Q: What does PBEsol + Kubo-Greenwood give for a random distribution of Ru on the Al sublattice of cubic RuAl in Pm-3m, cubic (defects on 6.1 out of 100 sites in the crystal or 12% of aluminum positions, ferromagnetic start, no atomic motion, orientational average, majority and minority spins conducting in parallel) (remark: spin mixing could raise it)?
A: The ρ0 is 46.9 micro-ohm cm and the ρ_res/c (c = defect concentration) is 7.6 μΩ cm per % of sites.

Q: What does RPBE//r2SCAN+rVV10 give for the reaction SnCl4(g) + H* → SnCl3* + HCl(g) (exchange with a surface group; the two bonds swap partners) at a surface Sn atom next to Ge on hydrogen-covered germanium (001) 2×1 surface (lateral cell area of 2.56 nm²) (remark: not checked against measurements)?
A: The adsorption energy of the reactant before it reacts (negative values mean binding) is 0.46 eV, the reaction energy ΔE, separated reactants → separated products is -0.24 eV, the ΔE_rxn from the separated reactants to the adsorbed products, prior to desorption is -0.07 eV and the energy of desorption of the gaseous product is -0.17 eV.

Q: What does rev-vdW-DF2//r2SCAN+rVV10 give for the reaction Sn-O-H* + TiCl4 → Sn-O-TiCl3* + HCl (next cycle's ligand exchange; following O-H* + SnCl4 → O-SnCl3* + HCl and then O-SnCl3* + H2O → O-SnCl2(OH)* + HCl and then O-SnCl2(OH)* + H2O → O-SnCl(OH)2* + HCl and then O-SnCl(OH)2* + H2O → O-Sn(OH)3* + HCl; the grafted Sn is bonded to one O and one OH of the surface) on (101) surface of α-cristobalite SiO2 with 4.9 Q³ silanols per nm² (lateral cell size 1.63 nm²) (remark: not checked against measurements; the starting surface has a lower form)?
A: The ΔE_ads of the pre-reaction complex (negative when bound) is -0.99 eV, the overall reaction energy ΔE (isolated reactants → isolated products) is -0.16 eV, the reaction energy at the best site found, after byproduct desorption and relative to the separated reactants is -0.35 eV, the energy of the adsorbed products relative to the separated reactants, prior to desorption is -0.60 eV and the volatile by-product desorption energy is 0.43 eV.

Q: What does r2SCAN+rVV10 give for a silver interstitial defect in rhombohedral Bi2Te3 in R-3m, rhombohedral?
A: The net atomic charge of Ag from Bader analysis, defect charge state +1 is 0.20 e.

Q: What does r2SCAN ΔSCF give for the zirconium–hydrogen complex (Zr_{Sc}–H_{i}) in cubic Sc2O3 in Ia-3, cubic (charge 0, on the Sc site with 6 O at 2.08 to 2.16 Å, atom: Zr with 1 H at 2.03 Å and 6 O at 2.07 to 2.22 Å, part of the defect) (remark: such values missed their lab check, which had only other elements)?
A: The Zr 3d core-level shift with respect to Zr_Sc in the +1 charge state is -0.43 eV, the initial-state component of the Zr 3d XPS chemical shift, referenced to zirconium substituting for scandium in the +1 charge state is -0.29 eV and the final-state contribution to the Zr 3d core-level shift relative to Zr on the Sc site in charge state +1 is -0.14 eV.

Task: estimate the HSE06 result for the silicon–hydrogen complex (Si_{Al}–H_{i}) in α-Al2O3 (total magnetic moment 1 μB for q = +1 and 0 μB for q = 0, metastable configuration at q = 0) (remark: one charge is never the lowest (negative U); such barriers missed their lab check, and real ones can be far lower).
Answer: Eb,n (classical, CC diagram, q = +1 before capture) 0.22 eV, Marcus-theory energy barrier to electron capture, initial charge +1 0.15 eV, Eb,p (classical, CC diagram, q = 0 before capture) 0.57 eV and Marcus barrier height for hole trapping at the defect with charge 0 0.45 eV

Task: estimate the r²SCAN result for the nitrogen–sodium complex (N_{O}–Na_{Zn}) in B4 ZnO (charge +2, C1 symmetry, local vibrational mode: the 2nd highest of 2, mostly of atoms other than the defect's N, in a phonon gap).
Answer: squared amplitude of the normalised mass-weighted eigenvector on one O atom at a distance of 1.26 Å from the defect N 0.26, fraction of the mode's kinetic energy on a nearby O atom (larger contribution of 2 such atoms) 0.20, fractional contribution of a nearby oxygen atom to the kinetic energy of the mode (lesser of 2 such contributions) 0.15, squared amplitude of the normalized mass-weighted eigenvector on a Na atom 2.82 Å from the defect N 0.13 and mode kinetic energy fraction on the defect N 0.04

Q: What does ωB97M-V/SMD//B3LYP-D4 give for the first intermediate in the aqueous cleavage of the In-O bond of In(OH)2(H2O)-OZn(OH)(H2O)2 (a cluster model of an oxide of In, Ga, Zn or Sn, such as IGZO or ITO) by F⁻ (3 further explicit waters, etchant at 1 mol/L, a path on which the metal first binds the new group; at this point: with the bond whole and a new group other than water on the metal)?
A: The In-O Wiberg bond order (bond to the leaving group) is 0.32, the net atomic charge of the indium centre from intrinsic atomic orbitals is 1.54 e, the IAO-derived partial atomic charge on the O being displaced is -0.99 e and the WBI of the newly formed In–F bond is 0.40.

Q: What does r²SCAN give for interstitial Au in cubic Y2O3 in Ia-3 (in the lowest form on its migration path) (remark: a rival form or path lies close; not checked against measurements)?
A: The P_min (q = -1, EF at VBM), lowest principal value of the elastic dipole tensor Pij (P > 0 for expansion) is 12.4 eV, the elastic dipole P_mid (intermediate eigenvalue, positive for outward expansion of the crystal), charge -1, EF = VBM is 25.4 eV and the largest principal value of the elastic dipole tensor in charge state -1 with the Fermi level at the VBM (positive for lattice expansion) is 28.5 eV.

Task: estimate the DD-PBE0 on HSE06 geometries result for yttrium at the zirconium position in monoclinic ZrO2 in P2_1/c, monoclinic (spin-1/2 center with charge 0 and roughly C1 symmetry) (remark: a lower, rearranged state exists).
Answer: spin population summed over all O atoms 1.04 electrons, spin population summed over all Y atoms -0.01 electrons and spin population summed over all Zr atoms -0.04 electrons

Q: What does TASK give for carbon substituting for oxygen together with added fluorine near the amorphous Al2O3/amorphous InGaZnO4 interface (at a depth of 1.2 Å in amorphous InGaZnO4 from interface 1) (remark: one site in one model; one charge is only metastable; includes a wider rearrangement of the stack; an unsure charge correction; its depth differs with its charge; the same calculation in HSE06 missed its lab check)?
A: The trap energy ET − EV for the +5/+4 transition, with respect to the a-InGaZnO4 valence band is 4.12 eV.

Task: estimate the r²SCAN result for ZrO2 (polar orthorhombic Pca2₁) doped with Sr on 6.25% of the cation sublattice and charge-balanced by vacancies on 3.12% of O sites (film constrained in plane to the (111) net of the polar phase, biaxially strained by -2%, own lowest-energy orientation, alloy modeled by one Zr30Sr2O62 SQS) (remark: not checked against measurements).
Answer: ΔE vs. polar Pca21 film 0.0 meV per formula unit